compound & symmetry & theory & remark & cross-section at the first peak of the F K edge by the Bethe-Salpeter equation [Mb] \\
\hline
cubic strontium fluoride & - & the Bethe-Salpeter equation for an X-ray absorption spectrum (on r²SCAN's bands) & - & 2.06 \\
NbSbF10 & #2 & the Bethe-Salpeter equation for an X-ray absorption spectrum (on r²SCAN's bands) & at one of F's 10 sites & 1.75 \\
body-centered cubic sulfur hexafluoride & - & the Bethe-Salpeter equation for an X-ray absorption spectrum (on r²SCAN's bands) & - & 2.91 \\
NF3 & I-43m & the Bethe-Salpeter equation for an X-ray absorption spectrum (on r²SCAN's bands) & - & 4.80 \\
HOF & #19 & the Bethe-Salpeter equation for an X-ray absorption spectrum (on r²SCAN's bands) & - & 5.35 \\